DFT results

Crystal; Symmetry; System; Theory; Remark; Surface energy [J/m²]
CNbTa; P3m1; (11-20) surface plane, slab thickness = 4.7 Å; HSE06; doubtful: it includes the strain energy of another functional's geometry; 3.53